First-principles data

Si(100)-(2×1), with one OH and one H on each dimer, and every OH on the same side of the row, band of the antisymmetric C-H stretch of CH3 bonded to C (6 modes per cell) at the reacting site after the step O-H* + Hf(NEtMe)4 → O-Hf(NEtMe)3* + HNEtMe, 1.2 nm² cell by PBEsol (remark: the product may have lower forms) → intensity-weighted mean harmonic frequency 3027 cm-1
Al(111) whose terrace holds 3.6 I atoms per nm², etch step *AlI + *I → AlI2(g) (the Al is an adatom, and takes I from the terrace), surface unit cell of 1.10 nm² by r2SCAN+rVV10 (remark: not checked against measurements; another form of the site takes a further ligand with no barrier; other bonds change too; the open-shell product is less sure) → reaction energy including product desorption 2.22 eV
clean (100) surface of MgO, N atom (bonded to 2 C and Hf, and to Mg of the surface; N-C 1.46 Å, N-Hf 2.15 Å, N-surface Mg 2.29 Å; one of 2 alike) of intact adsorbed Hf(NMe2)4, adsorbate coverage of 0.71 per nm² by r2SCAN ΔSCF on r2SCAN+rVV10 geometries (remark: not checked against measurements) → N 1s XPS chemical shift vs. N bonded to 2 C and one Hf in gaseous tetrakis(dimethylamido)hafnium -0.59 eV, N 1s core-level shift in the initial-state approximation, referenced to N bonded to 2 C and Hf in gas-phase Hf[N(CH3)2]4 0.14 eV, final-state contribution to the N 1s binding energy shift relative to N bonded to 2 C and Hf in gas-phase Hf(NMe2)4 -0.73 eV
pair of neutral As and Cs atoms in vacuum, lowest-energy electronic solution found, vs. two non-interacting atoms by scalar-relativistic PBE0 (remark: not checked against measurements) → interaction energy ΔE_int at 0.3 Å 10587.0 eV, interaction energy ΔE_int at 0.35 Å 7195.4 eV, interaction energy ΔE_int at 0.4 Å 5002.7 eV, interaction energy ΔE_int at 0.45 Å 3522.3 eV, interaction energy ΔE_int at 0.5 Å 2566.5 eV, interaction energy ΔE_int at 0.6 Å 1465.2 eV
SiClCH3(ads) on Si-terminated WSi2(112), tetragonal phase by rev-vdW-DF2 → q_ads (Bader) 0.09 e, Δφ on adsorption at 1.24 nm² per adsorbate 0.01 eV, highest-frequency harmonic mode of the adsorbate 3025 cm-1
α-Al2O3(1-102) after hydroxylation, with 4.1 OH/nm² in terminal and 4.1 OH/nm² in bridging positions, surface O atom (bonded to H and Al; accepting an H bond from O; level with the surface's top heavy atom; one of 5 alike) by r2SCAN+rVV10 → bonded O–H distance 0.96 angstrom, bonded O–Al distance 1.79 angstrom, H-bond distance as acceptor, measured to the H on the donor O 1.65 angstrom
MgAl2O4 glass, reaction Al-O + H2O → Al-OH + H-O of one molecule with one Al-O bond, a single typical 1.78 Å bond between the attacked Al (bound to 4 O) and the leaving O (bound to 3 Al, angles to the bond 112° and 117°) by r2SCAN on r2SCAN+rVV10 geometries (remark: not checked against measurements; a learned potential made the glass; other bonds change too; the search is unsure in glasses with a metal) → E(pre-reaction complex) − E(empty glass) − E(free molecule) 0.33 eV
(010) surface of β-Ga2O3, hydroxylated with 5.8 terminal and 5.8 bridging OH groups per nm², following replacement of 2.9 of these groups per nm² with fluorine atoms, removal of one surface atom as GaF3(g), surface unit cell of 1.37 nm² by r2SCAN+rVV10 (remark: not checked against measurements; an upper bound) → energy cost of removal at the easiest site found, with any ligands abstracted from the surface 6.69 eV
InGaZnO4 quenched into the amorphous state at 3 K ps⁻¹, In atom (bonded to 6 O at 2.10 to 2.26 Å), defect-free, melt-quenched sample 7 by r2SCAN (remark: such values missed their lab check, which had only other elements; a learned potential made the glass) → quadrupole coupling constant C_Q of ¹¹⁵In 188 MHz, EFG asymmetry parameter η 0.19
gaseous PH2(NMe2), name: (dimethylamino)phosphine by binary-encounter-Bethe (BEB) theory on Hartree-Fock orbitals with an ωB97M-V threshold (remark: not checked against measurements) → Maxwellian electron-impact ionization rate coefficient at T_e = 2 eV 4.4e-16 m³/s, Maxwellian electron-impact ionization rate coefficient at T_e = 3 eV 3e-15 m³/s, Maxwellian electron-impact ionization rate coefficient at T_e = 5 eV 1.7e-14 m³/s, Maxwellian electron-impact ionization rate coefficient at T_e = 10 eV 8.5e-14 m³/s
OsSi (Pm-3m) by HSE06 (remark: not checked against measurements) → ρλ at constant λ 15.5 ×10⁻¹⁶ Ω m²
gas-phase EI fragmentation pathway Pt(CO)2(NH3) + e⁻ → [Pt(CO)2]⁺ + NH3 + 2e⁻ by CCSD(T)//ωB97X-D3(BJ) (remark: not checked against measurements) → thermodynamic threshold energy at 0 K 9.47 eV
Al3Ni (Pnma), Ni on Al's site paired with one Al vacancy by r2SCAN (remark: not checked against measurements; its lowest form is Ni vacancy plus 2 × Ni on Al's site; a lower path may exist) → migration volume ΔV_m (∥ a) 5.7 Å³, attempt frequency for hops along the a axis (Vineyard theory) 9.8 THz, magnitude of the unstable-mode frequency at the saddle point along the a direction 3.4 THz
NH2/NH-terminated amorphous Si3N4 (4.3 NH2/nm², 4.3 NH/nm²), reaction Mo(CO)6 → Mo(CO)5* + CO at a full inhibitor layer of HCOOH (bound by HCOOH + NH2* → CHO2* + NH3; 4.3 per nm²), 1.16 nm² surface unit cell by ωB97M-V//r2SCAN+rVV10 (remark: not checked against measurements; an unconfirmed saddle; its edge-sharing tetrahedra may be unusually reactive; one patch of a glass that a learned potential made; the slab has a lower form) → E_TS − E(separated reactants) 0.73 eV, surface reaction barrier starting from the adsorbed state 1.35 eV, E_TS(inhibited) − E_TS(uninhibited), each at its best site 0.16 eV
an isolated pair of neutral N and Cd atoms, lowest electronic state found, relative to the separate atoms by scalar-relativistic ωB97M-V (remark: not checked against measurements) → interaction energy ΔE_int at 1 Å 51.20 eV, interaction energy ΔE_int at 1.1 Å 32.68 eV, interaction energy ΔE_int at 1.2 Å 20.89 eV, interaction energy ΔE_int at 1.3 Å 13.28 eV, interaction energy ΔE_int at 1.4 Å 8.366 eV, interaction energy ΔE_int at 1.5 Å 5.208 eV
aluminium antimonide (AlSb), molybdenum at the aluminum position by HSE06 (remark: a charge may not be stable) → lowest stable charge state -2 e
copper (Cu) (Fm-3m), interstitial oxygen diffusion by r2SCAN (remark: this method missed its lab check on diffusivities) → migration energy for three-dimensional diffusion excluding zero-point energy 0.60 eV, E_m (3D diffusion, with ZPE) 0.59 eV
gas-phase reaction SbH2(OiPr) → SbH + iPrOH by transition-state theory on ωB97M-V//PBE0-D3(BJ) (remark: not checked against measurements; the products need a change of spin) → log10 of the high-pressure-limit rate constant in s⁻¹ at 200 °C -8.4, log10 of the high-pressure-limit rate constant in s⁻¹ at 300 °C -4.6, log10 of the high-pressure-limit rate constant in s⁻¹ at 400 °C -1.9
zinc-blende GaP (F-43m), vacancy of P, charge 0, spin 1/2, about Cs symmetry, nucleus: P with 4 Ga at 2.35 to 2.39 Å, 4.54 Å from the atom with the most spin, mean of 2 alike by r2SCAN on HSE06 geometries (remark: this charge is never the stable one) → Voronoi spin population of the atom 0.028 electrons
uncovered (110) face of molybdenum, W atom (in C5O5W; bonded to 5 C, and to 2 Mo of the surface) of the adsorbed product of the step W(CO)6 → W(CO)5* + CO*, adsorbate coverage of 0.89 per nm² by PBEsol ΔSCF on r2SCAN+rVV10 geometries (remark: its lab check passed, but had no case like this; its calibration, in a metal, may not carry over; the product may have lower forms; less sure for a transition metal in a compound) → E_B(W 4f7/2) (E_F = 0, calibrated to one experimental line) 31.18 eV
amorphous InGaZnO_x (In/Ga/Zn molar ratio 2/2/1), In atom (bonded to 4 O; 3.92 Å from the defect) at interstitial H (charge +1; as a hydroxyl; nearest metals In at 2.5 Å, In at 2.7 Å, In at 2.7 Å, In at 2.7 Å and Zn at 2.7 Å) by r2SCAN (remark: such values missed their lab check, which had only other elements; a learned potential made the glass; includes a lasting rearrangement of the glass) → quadrupole coupling constant C_Q of ¹¹⁵In -322 MHz, EFG asymmetry parameter η 0.66
SiHMe3 adsorbed on 4H-SiC(0001), with one H on each top Si atom, coverage 1.02 per nm², intact by ωB97M-V//r2SCAN+rVV10 (remark: not checked against measurements) → adsorbate binding energy E_b (more negative = stronger binding) -0.32 eV
amorphous InGaZnO_x (In/Ga/Zn molar ratio 1/2/1), O atom (bonded to 1 In and 2 Ga; 1.79 Å from the defect) at an O vacancy (charge +2; the missing O was bonded to 1 In and 2 Ga; nearest metals In at 1.8 Å, Ga at 1.9 Å, Ga at 2.2 Å, Ga at 3.5 Å and Zn at 3.7 Å) by r2SCAN (remark: such values missed their lab check; a learned potential made the glass; includes a lasting rearrangement of the glass) → ¹⁷O quadrupole coupling C_Q (eQV_zz/h) 5.55 MHz, EFG asymmetry parameter η 0.31
Ga–O bond-breaking reaction of the Ga2O3 model cluster Ga(OH)2(H2O)-OGa(OH)2(H2O) with HO2⁻ (O–O bond retained) in water, 3 additional explicit water molecules, 1 M etchant, pathway in which the metal first binds the incoming group by r2SCAN-D4/SMD//B3LYP-D4 (remark: this method missed its lab check; includes the metal's uptake of water; the metal may hold too few waters; forms with a further bridge, which can be much lower, were left out) → G(reactant complex) − G(separated reactants) at 25 °C -58.1 kJ mol⁻¹, G(TS1) − G(separated reactants) for Ga–O formation at 25 °C -18.3 kJ mol⁻¹, relative free energy ΔG of IM1 at 25 °C (bond still intact, new ligand other than water at the metal centre, separated reactants taken as zero) -33.2 kJ mol⁻¹, Gibbs free energy of the second transition state (H transfer) relative to the separated reactants at 25 °C -36.6 kJ mol⁻¹, second-intermediate free energy referenced to the free reactants (bond not yet broken, entering group other than water bonded to the metal, 25 °C) -37.5 kJ mol⁻¹, ΔG‡ of TS3 (step with 2 H transfers) with respect to the separated reactants at 25 °C -39.7 kJ mol⁻¹
C2H4 adsorbed on the α-cristobalite SiO2 (101) surface (4.9 single silanols nm⁻²), adsorbed as the whole molecule, 0.61 per square nanometre by r2SCAN+rVV10 → min. nonbonded d(C···H), C in adsorbate, H in surface 2.38 angstrom, largest change in C-C bond length on adsorption 0.004 angstrom, largest change in C-H bond length on adsorption 0.002 angstrom
bare monoclinic HfO2(-111), Cl atom (bonded to Ti, and to Hf of the surface; one of 3 alike) of intact adsorbed TiCl4, coverage 0.76 per nm² by r2SCAN on r2SCAN+rVV10 geometries → Bader atomic charge q(Cl) in the electronic ground state -0.62 e, Bader charge on Cl in the core-hole state, including the charge of the hole 0.05 e, ΔN_Bader of the adsorbate (core-hole state minus ground state, overestimates charge transfer) 0.20, initial-state Cl 2p3/2 CLS range over like atoms (max − min) 0.27 eV
reaction of ZrF4 with SiH4 to form Zr(SiH3)F3 and HF in the gas phase by CCSD(T)//ωB97X-D3(BJ) (remark: not checked against measurements) → ΔH_r(T = 298 K) 223.8 kJ mol⁻¹
CH3 on F-precovered Ir(111) (13.6 F/nm²), 1.03 nm² surface supercell by rev-vdW-DF2 → shortest C–Ir bond length between adsorbate and surface 2.10 angstrom, intra-adsorbate C–H bond length 1.10 angstrom
interstitial H near the interface of orthorhombic Hf0.5Zr0.5O2(100) on amorphous SiO2, 0.9 Å into the amorphous SiO2 from interface 1, bonded to 1 O at charge +1, bonded to 1 Si at charge -1 by TASK (remark: one site in one model; shallow levels aren't counted) → stable charge state with the Fermi level at the VBM of orthorhombic Hf0.5Zr0.5O2 1 e, stable charge state (E_F at CBM of orthorhombic Hf0.5Zr0.5O2) -1 e
silicon dangling bond with two Si neighbors and one O neighbor, near the interface between Si(001) and SiO2, 1.2 Å into the Si from interface 1, total charge 0, reaction: Si• + NH3 → Si-NH2 + H by LC-ωPBE (remark: one path at one site in one model; the released atom ends up bonded, not free; an end point may not be fully relaxed; not checked against measurements) → energy change from the isolated neutral dangling bond and gaseous NH3 to the initial state 0.09 eV
the aqueous equilibrium [SiO(OH)3]⁻ + C3H4O4 ⇌ [Si(C3H2O4)(OH)3]⁻ + H2O, ligand, in any protonation state: malonate by r2SCAN-D4/SMD//B3LYP-D4 with no outer waters (remark: not checked against measurements, and ωB97M-V/SMD's mean absolute error on binding constants is 8.1 log units) → common logarithm of the reaction equilibrium constant at 25 °C 6.5
O vacancy with added N near the amorphous HfO2/amorphous InGa3Zn2O8 interface, z = 2.0 Å into amorphous HfO2, with z = 0 at interface 1 by HSE06 (remark: one site in one model) → M_tot (spin) for charge state -1 0.00 Bohr magnetons, shortest bond distance from the N atom, to a neighbouring Zn, charge state -1 2.015 angstrom, IAO charge of the N atom, charge state -1 -1.01 e